Simulation summary

RPBE on r2SCAN+rVV10 geometries run on short-circuited Mo(110)/Pca2_1-Hf0.5Zr0.5O2(001)/Mo(110) heterostructure, 8 cation planes thick, ordered alloy, bcc Mo strained to fit the film, abrupt single-domain model, polarization counted from cubic fluorite, polarized from bottom to top, with one added O atom in the top electrode, one per 79 Å², neutral cell (remark: not checked against measurements) finished: formation energy of the added O, relative to O2 at 0 K, uncorrected = -1.09 eV